niobium trialuminide (NbAl3) (space group No. 139), D0₂₂, ideal tension in [001], relaxed transverse and shear stresses by r2SCAN → bond length d of the most stretched Al–Al pair at a tensile strain of 12.5% 3.068 Å, bond length d of the most stretched Al–Al pair at a tensile strain of 15% 3.109 Å
scandium trialuminide (Al3Sc) (space group No. 221), L1₂ structure, superimposed hydrostatic pressure of 8 GPa, [100] tension, other stresses relaxed, stress and strain relative to the pressurized cell by r2SCAN → bond length d of the most stretched Al–Al pair at a tensile strain of 0% 2.817 Å, bond length d of the most stretched Al–Al pair at a tensile strain of 1% 2.829 Å, bond length d of the most stretched Al–Al pair at a tensile strain of 2.5% 2.847 Å, bond length d of the most stretched Al–Al pair at a tensile strain of 5% 2.877 Å, bond length d of the most stretched Al–Al pair at a tensile strain of 7.5% 2.908 Å, bond length d of the most stretched Al–Al pair at a tensile strain of 10% 2.940 Å